Calculated properties

DFT (LDA) predicts that inverse perovskite Sc3InN has a near-Fermi-level density of states (DOS, window half-width ≈ 0.2 eV) of 0.463 states/eV per atom.

DFT (r2SCAN) predicts that tetragonal ordered Zr0.5Hf0.5O2 (P-4m2) (at 3 GPa) has an electron effective mass of 0.87 mₑ.

DFT-PBE predicts that cubic Si3As4 (P-43m) (on the lattice of Ge3As4) has a compression modulus of 40 GPa.

DFT (LDA) gives tetragonal TlInI2 (P4/mmm) (remark: without LO-TO splitting) an ω_max(Γ) of 89 1/cm.

DFT (LDA) predicts that orthorhombic FeCoNi2B2 (Fmm2) (+2.25% shear strain between [100] and [010]) has a magnetic moment per atom of 0.6 μB per atom.

hybrid DFT (HSE06) gives an ultrathin sheet of ordered As2S1.5Se1.5 an electron affinity χ of 4.7 eV.

DFT-PBEsol predicts that trigonal PdCo3Si2 (P-3m1) (at 3 GPa) has a near-Fermi-level density of states (DOS, window half-width ≈ 0.2 eV) of 0.681 states/eV per atom, a near-E_F spin polarization of -15.88 % and a maximum local spin moment of 0.507 μB.

PET-OMat-S (machine-learned potential) gives an ultrathin sheet of GaS (+1.6% uniaxial strain in its plane, at right angles to a shortest lattice vector, other dimensions held) an E_strained − E_unstrained of 1.804 meV/atom and a σ_2D (uniaxial, tensile positive) of 1.231 N/m.

DFT-PBEsol predicts that rhombohedral CrNbCSi (R3m) (at 3 GPa) has a mean atomic volume of 12 Å3/atom.

DFT-PBEsol predicts that monoclinic ordered Ga0.25Al0.75N (Cc) has a mean atomic volume of 11 Å3/atom.

RPBE gives an ultrathin sheet of GaTe a directionally averaged hole effective mass (harmonic mean) of 2.228 mₑ.

LDA (VWN) gives rhombohedral GeBiSbSe4 (R3m) a near-Fermi-level density of states (DOS, window half-width ≈ 0.2 eV) of 0.390 states/eV per atom.